According to r²SCAN, hP12-WB2 (space group P63/mmc) has a N(E) within ~0.4 eV of EF of 0.251 states/eV per atom.

According to HSE06, a (100)-oriented HfTaGe surface (space group P4/nmm, tetragonal) (film 9.5 angstroms in thickness) (remark: doubtful: it includes the strain energy of another functional's geometry) has a specific surface energy of 2.52 J/m2.